Computed values

At the DFT (r2SCAN) level, Ni4Sc3 (space group R-3) shows a 450 nm reflectance of 52 %, a 550 nm reflectance of 53 %, a 633 nm reflectance of 56 % and a 650 nm reflectance of 57 %.

At the DFT (r2SCAN) level, LaB2C2 (space group I4/mcm) shows a 450 nm reflectance of 29 %, a 550 nm reflectance of 27 %, a 633 nm reflectance of 27 % and a 650 nm reflectance of 26 %.

According to r2SCAN+rVV10, Y4Sb2AsS (space group P2/m) has a 450 nm reflectance of 34 %, a 550 nm reflectance of 33 %, a 633 nm reflectance of 34 % and a 650 nm reflectance of 34 %.

According to DFT (r2SCAN), SnPdMg2 (space group Pmmn) has a 450 nm reflectance of 65 %, a 550 nm reflectance of 69 %, a 633 nm reflectance of 69 % and a 650 nm reflectance of 69 %.

According to DFT (r2SCAN), CuSeF (space group Pmn21) has a 450 nm reflectance of 54 %, a 550 nm reflectance of 45 %, a 633 nm reflectance of 50 % and a 650 nm reflectance of 50 %.

At the DFT (r2SCAN) level, Pt7ScSi2 (space group I4/mmm) shows a 450 nm reflectance of 57 %, a 550 nm reflectance of 55 %, a 633 nm reflectance of 57 % and a 650 nm reflectance of 56 %.

At the DFT (r2SCAN) level, ordered Ba0.75Ca0.25Zn (space group P4/mmm) shows a 450 nm reflectance of 62 %, a 550 nm reflectance of 59 %, a 633 nm reflectance of 55 % and a 650 nm reflectance of 55 %.

At the DFT (r2SCAN) level, Ag5Zr4 (space group I4/mmm) shows a 450 nm reflectance of 58 %, a 550 nm reflectance of 59 %, a 633 nm reflectance of 57 % and a 650 nm reflectance of 57 %.

At the DFT (r2SCAN) level, CuSc4S2 (space group Cmcm) shows a 450 nm reflectance of 34 %, a 550 nm reflectance of 41 %, a 633 nm reflectance of 46 % and a 650 nm reflectance of 47 %.

At the r2SCAN+rVV10 level, YZrBi (space group P4/nmm) shows a 450 nm reflectance of 42 %, a 550 nm reflectance of 41 %, a 633 nm reflectance of 39 % and a 650 nm reflectance of 40 %.

At the r2SCAN+rVV10 level, AgIn2Se4 (space group P-42m) shows a 450 nm reflectance of 22 %, a 550 nm reflectance of 17 %, a 633 nm reflectance of 13 % and a 650 nm reflectance of 13 %.

According to r2SCAN+rVV10, PuSb (space group P4/mmm) has a 450 nm reflectance of 34 %, a 550 nm reflectance of 47 %, a 633 nm reflectance of 52 % and a 650 nm reflectance of 52 %.